{"formula": "tetragonal Cu₂MnSiS₄", "sg": "No. 121", "xc": "r2SCAN", "lowest ω_opt(Γ) (< 0 if imaginary) [cm^-1]": 76.93}
{"formula": "BiNbO4", "sg": "Cmc21", "xc": "PBEsol", "lowest ω_opt(Γ) (< 0 if imaginary) [cm^-1]": -87.08}
{"formula": "orthorhombic TaMn₂Co₃", "sg": "No. 65", "xc": "r2SCAN", "lowest ω_opt(Γ) (< 0 if imaginary) [cm^-1]": 121.4}
{"formula": "IrSbP", "sg": "P21/c", "xc": "PET-OMat-S (machine-learned potential)", "lowest ω_opt(Γ) (< 0 if imaginary) [cm^-1]": 94.71}
{"formula": "monoclinic Y₂ScIn₃Se₆", "sg": "No. 12", "xc": "PET-OMat-S (machine-learned potential)", "lowest ω_opt(Γ) (< 0 if imaginary) [cm^-1]": 12.50}
{"formula": "monoclinic AgZn₄", "sg": "No. 12", "xc": "PET-MAD-S 1.6 (machine-learned potential)", "lowest ω_opt(Γ) (< 0 if imaginary) [cm^-1]": 79.86}
{"formula": "rhombohedral Ru₂Pt₃", "sg": "No. 166", "xc": "PBEsol", "lowest ω_opt(Γ) (< 0 if imaginary) [cm^-1]": 52.77}
{"formula": "cubic YZrZn₂", "sg": "No. 225", "xc": "PBEsol", "lowest ω_opt(Γ) (< 0 if imaginary) [cm^-1]": 127.2}
{"formula": "tetragonal Pt₃Ni₂Au", "sg": "No. 123", "xc": "PBEsol", "lowest ω_opt(Γ) (< 0 if imaginary) [cm^-1]": 59.17}
{"formula": "monoclinic SnGeIn₄Te₈", "sg": "No. 12", "xc": "rVV10", "lowest ω_opt(Γ) (< 0 if imaginary) [cm^-1]": -45.17}
{"formula": "tetragonal TaV₂W₃", "sg": "No. 123", "xc": "SevenNet-l3i5 (machine-learned potential)", "lowest ω_opt(Γ) (< 0 if imaginary) [cm^-1]": 69.01}
{"formula": "tetragonal TaPtNiCu", "sg": "No. 119", "xc": "EAM (force field)", "lowest ω_opt(Γ) (< 0 if imaginary) [cm^-1]": 113.6}
{"formula": "orthorhombic ScZrZn₃", "sg": "No. 63", "xc": "PET-OMat-S (machine-learned potential)", "lowest ω_opt(Γ) (< 0 if imaginary) [cm^-1]": 54.91}
{"formula": "monoclinic Zr₂PtGe", "sg": "No. 11", "xc": "PBEsol", "lowest ω_opt(Γ) (< 0 if imaginary) [cm^-1]": 73.67}
{"formula": "monoclinic W₃Mo₂Ge₂Si₈", "sg": "No. 12", "xc": "PBEsol", "lowest ω_opt(Γ) (< 0 if imaginary) [cm^-1]": 96.28}
{"formula": "orthorhombic LaYPd₂In₄", "sg": "No. 38", "xc": "PBEsol", "lowest ω_opt(Γ) (< 0 if imaginary) [cm^-1]": 70.66}
{"formula": "Fe4PdNi5", "sg": "Pmmm", "xc": "EAM (force field)", "lowest ω_opt(Γ) (< 0 if imaginary) [cm^-1]": 37.09}
{"formula": "Sc4FeBi", "sg": "C2/c", "xc": "PBEsol", "lowest ω_opt(Γ) (< 0 if imaginary) [cm^-1]": 49.85}
{"formula": "monoclinic FePtNi", "sg": "No. 5", "xc": "PBEsol", "lowest ω_opt(Γ) (< 0 if imaginary) [cm^-1]": 92.64}
{"formula": "hexagonal PdCu₂Sn₂", "sg": "No. 187", "xc": "PBEsol", "lowest ω_opt(Γ) (< 0 if imaginary) [cm^-1]": 39.15}
{"formula": "tetragonal Ti₂MnFe", "sg": "No. 123", "xc": "SevenNet-0 (machine-learned potential)", "lowest ω_opt(Γ) (< 0 if imaginary) [cm^-1]": 137.0}
{"formula": "tetragonal Pt₄Ni₄Ga", "sg": "No. 139", "xc": "PET-OMat-S (machine-learned potential)", "lowest ω_opt(Γ) (< 0 if imaginary) [cm^-1]": 93.23}
{"formula": "orthorhombic MgHgS₂", "sg": "No. 26", "xc": "PBEsol", "lowest ω_opt(Γ) (< 0 if imaginary) [cm^-1]": 24.72}
{"formula": "tetragonal TaNbMo₂", "sg": "No. 123", "xc": "PET-MAD-S 1.6 (machine-learned potential)", "lowest ω_opt(Γ) (< 0 if imaginary) [cm^-1]": 109.3}
{"formula": "orthorhombic MnCr₂WO₈", "sg": "No. 65", "xc": "PET-OMat-S (machine-learned potential)", "remark": "not the ground state", "lowest ω_opt(Γ) (< 0 if imaginary) [cm^-1]": -44.25}
{"formula": "monoclinic Hf₃TiS₄Se₄", "sg": "No. 6", "xc": "SevenNet-0+D3(BJ) (machine-learned potential)", "lowest ω_opt(Γ) (< 0 if imaginary) [cm^-1]": 36.72}
{"formula": "tetragonal Ru₂PtCuAl₂", "sg": "No. 123", "xc": "PBEsol", "lowest ω_opt(Γ) (< 0 if imaginary) [cm^-1]": 87.39}
{"formula": "CoNi4", "sg": "R-3m", "xc": "MEAM (force field)", "lowest ω_opt(Γ) (< 0 if imaginary) [cm^-1]": 91.78}
{"formula": "tetragonal Sc₂NiAl", "sg": "No. 123", "xc": "SevenNet-0 (machine-learned potential)", "lowest ω_opt(Γ) (< 0 if imaginary) [cm^-1]": 110.6}
{"formula": "hexagonal La₃AgAl₃Ge₂", "sg": "No. 189", "xc": "PBEsol", "lowest ω_opt(Γ) (< 0 if imaginary) [cm^-1]": 64.25}
{"formula": "Ta3Mo5", "sg": "I4mm", "xc": "EAM (force field)", "lowest ω_opt(Γ) (< 0 if imaginary) [cm^-1]": 107.0}
{"formula": "SrMnRhGe2", "sg": "I-4m2", "xc": "SevenNet-l3i5 (machine-learned potential)", "lowest ω_opt(Γ) (< 0 if imaginary) [cm^-1]": 97.68}